Computed values

We ran r²SCAN on ordered CaZr₀.₅Ti₀.₅N₂ in P2/m, no. 10 and found that its electron effective mass for density of states calculations is 0.63 m0, its effective DOS Nc (T = 300 K) is 1.3e+19 per cm³, its energy distance from the lowest conduction band to the next is 0.01 eV, its effective mass (holes) is 0.46 m0, its DOS effective mass m*_DOS (holes) is 0.59 m0 and its valence-band effective DOS at room temperature is 1.1e+19 per cm³.
When olivine MgNiSiO₄ is calculated with r²SCAN+U, the electron effective mass for density of states calculations is 12 m0, the effective DOS Nc (T = 300 K) is 1.1e+21 per cm³, the energy distance to the next-lowest conduction band with the same spin orientation is 0.00 eV, the effective mass (holes) is 8.8 m0, the DOS effective mass m*_DOS (holes) is 13 m0 and the valence-band effective DOS at room temperature is 1.2e+21 per cm³.
When CmTeF in P4/nmm, no. 129 is calculated with r²SCAN, the electron effective mass for density of states calculations is 0.60 m0, the effective DOS Nc (T = 300 K) is 1.2e+19 per cm³, the energy distance to the next-lowest conduction band with the same spin orientation is 0.40 eV, the effective mass (holes) is 0.54 m0, the DOS effective mass m*_DOS (holes) is 1.2 m0 and the valence-band effective DOS at room temperature is 3.2e+19 per cm³.
We ran r²SCAN+rVV10 on P₃BrCl₁₄ in I4/m, no. 87 and found that its electron effective mass for density of states calculations is 1.3 m0, its effective DOS Nc (T = 300 K) is 3.8e+19 per cm³, its energy distance from the lowest conduction band to the next is 0.38 eV, its effective mass (holes) is 13 m0, its DOS effective mass m*_DOS (holes) is 21 m0 and its valence-band effective DOS at room temperature is 2.4e+21 per cm³.
When LaCrO₄ (lanthanum chromium oxide) in I4₁/amd, no. 141 is calculated with r²SCAN+U, the electron effective mass for density of states calculations is 8.8 m0, the effective DOS Nc (T = 300 K) is 6.5e+20 per cm³, the energy distance to the next-lowest conduction band with the same spin orientation is 0.80 eV, the effective mass (holes) is 4.5 m0, the DOS effective mass m*_DOS (holes) is 3.9 m0 and the valence-band effective DOS at room temperature is 2e+20 per cm³.
We ran r²SCAN+rVV10 on Rb3CaMg2Br9 in P-3m1 and found that its electron effective mass for density of states calculations is 0.33 m0, its effective DOS Nc (T = 300 K) is 4.8e+18 per cm³, its energy distance from the lowest conduction band to the next is 0.70 eV, its effective mass (holes) is 1.6 m0, its DOS effective mass m*_DOS (holes) is 6.2 m0 and its valence-band effective DOS at room temperature is 3.9e+20 per cm³.
We ran r²SCAN on Ag₂F₅ (silver fluoride) in C2/m, no. 12 and found that its electron effective mass for density of states calculations is 3.8 m0, its effective DOS Nc (T = 300 K) is 1.9e+20 per cm³, its energy distance to the next-lowest conduction band with the same spin orientation is 0.31 eV, its effective mass (holes) is 1.3 m0, its DOS effective mass m*_DOS (holes) is 3.6 m0 and its valence-band effective DOS at room temperature is 1.7e+20 per cm³.
When C₁₀H₁₃N₃O₆ in P1, no. 1 is calculated with r²SCAN+rVV10, the electron effective mass for density of states calculations is 7.4 m0, the effective DOS Nc (T = 300 K) is 5.1e+20 per cm³, the energy distance from the lowest conduction band to the next is 0.04 eV, the effective mass (holes) is 8.2 m0, the DOS effective mass m*_DOS (holes) is 12 m0 and the valence-band effective DOS at room temperature is 1e+21 per cm³.